Mg on Al's site next to interstitial H in α-Al2O3 (space group R-3c) (charge +2, spin 1, about C1 symmetry, nucleus: O with 4 Al at 1.88 to 2.03 Å, 4.47 Å from the atom with the most spin) was studied in r²SCAN on HSE06 geometries (remark: in a test radical the isotropic part was over 25% off the all-electron value), where its isotropic ¹⁷O hyperfine coupling a equals -15.1 MHz and its axial ¹⁷O hyperfine coupling b (A∥ = a + 2b) equals -15.0 MHz.